First-principles data

r2SCAN meta-GGA run on V₄Co₃SrO₁₂ [Im3̄, No. 204], lattice parameters set to CaCo₃V₄O₁₂ values (remark: doubtful) finished: density of states within about 0.4 eV of the Fermi energy = 0.484 states/eV per atom, spin polarization ratio near the Fermi energy = 76.50 %
revTPSS run on Al₂In₄N₃Sb₃ [P3m1, No. 156] finished: density of states within about 0.4 eV of the Fermi energy = 0.322 states/eV per atom